Simulation summary

Mn6Al2O (P-3m1, #164) / r²SCAN / volume: 13.6 Å³ per atom
Hf2FeGe (Cmcm, #63) / GGA-PBEsol / density of states within about 0.2 eV of the Fermi level: 0.509 states/eV per atom / spin polarisation near the Fermi level: 5.91 % / largest spin moment on one atom: 0.646 μB
Pb2Ge3C (Cm) / r²SCAN / formation energy: 0.55 eV per atom
W2RuCo3 (R-3m) / PET-OMat-S (machine-learned potential) / formation energy: 0.09 eV per atom
Mg2AgCl5 (Cmcm, #63) / GGA-PBEsol / volume: 22.5 Å³ per atom
Ta2W9Mo (P-3m1), -1.6% biaxial strain in the (11-20) plane / r²SCAN / lattice constant a: 4.465 Å / lattice constant c: 10.90 Å / density: 18.37 g/cm³ / mean distance to the nearest neighbour: 2.703 Å / shortest distance from Mo to its first shell of neighbours: 2.689 Å / longest distance from Mo to its first shell of neighbours: 2.763 Å
ordered Sn0.5Ge0.1Si0.4 (Cm, #8) / r²SCAN / volume: 27.3 Å³ per atom
In2Al3BN6 (R3, #146) / PET-OMat-S (machine-learned potential) / volume: 11.9 Å³ per atom
SrLaSn4 (P2/m) / SCAN (remark: doubtful: it includes the strain energy of another functional's geometry) / formation energy: -0.59 eV per atom
Li2TlGaSe4 (I-42m, #121), +3% shear strain between [001] and [110] / PET-MAD-S 1.6 (machine-learned potential) / energy relative to the unstrained cell: 1.332 meV/atom / shear stress: 0.582 GPa
Ca2ScBiO6 (R-3, #148) / MACE-MPA-0 (machine-learned potential) / formation energy: -2.57 eV per atom
TiMo3N4 (P2/m, #10), +3% biaxial strain in the (001) plane / r²SCAN / volume: 10.4 Å³ per atom
CoAu2Cu3Sn6 (P3m1, #156) / MACE-MPA-0 (machine-learned potential) / volume: 20.3 Å³ per atom
Sc3SbSTe5 (R3m, #160) / rev-vdW-DF2 / volume: 28.9 Å³ per atom
Mo4CrMn3 (P4/mmm, #123), +3% biaxial strain in the (001) plane / r²SCAN (remark: doubtful) / lattice constant a: 3.124 Å / lattice constant c: 11.85 Å / density: 8.625 g/cm³ / mean distance to the nearest neighbour: 2.648 Å / shortest distance from Cr to its first shell of neighbours: 2.635 Å / longest distance from Cr to its first shell of neighbours: 2.635 Å
Nb4InSnC2 (P-6m2, #187) / r2SCAN+SOC / formation energy: -0.53 eV per atom